Calculated properties

α-B [#166], +1.5% uniaxial strain parallel to [1-100]
functional: PET-MAD-S 1.6 (machine-learned potential)
strain energy: 2.051 meV atom⁻¹
uniaxial stress (tension positive): 6.059 GPa

Ru2PtNi [#10], constrained to the Fe2PtNi lattice
functional: PBEsol
total magnetic moment per atom: 0.00 μB per atom